Computed values

When interstitial H near the interface in model 2 of a-SiO2 on a-InGaZnO4 (depth of 5.0 Å in amorphous SiO2 from interface 2, 1 O neighbor(s) in charge state +1, 1 Si neighbor(s) in charge state -1) is calculated with TASK (remark: one site in one model; a metastable level in HSE06; the same calculation in HSE06 missed its lab check), the (0/-1) charge transition level above the VBM of amorphous InGaZnO4 is 0.88 eV.

We ran HSE06 on an O vacancy with added Se near the interface of amorphous Al2O3 on amorphous InGaZnO4 (0.6 Å into the amorphous Al2O3 from interface 1) (remark: one site in one model; a metastable level; includes a wider rearrangement of the stack; this method missed its lab check) and found that its (+3/+2) charge transition level above the VBM of amorphous InGaZnO4 is 1.15 eV, its (+2/+1) charge transition level above the VBM of amorphous InGaZnO4 is 2.60 eV and its (+1/0) charge transition level above the VBM of amorphous InGaZnO4 is 1.91 eV.

We ran r2SCAN on O_i point defect near the interface of a-HfO2 on a-InGaZnO4 (0.5 Å into the amorphous HfO2 from interface 1, bonded to 1 Hf + 1 O + 1 Zn at charge 0, bonded to 1 Hf + 1 In + 1 Zn at charge -2) (remark: one site in one model; one charge is only metastable; its depth differs with its charge; the same calculation in HSE06 missed its lab check) and found that its (0/-1) charge transition level above the VBM of amorphous InGaZnO4 is 1.53 eV.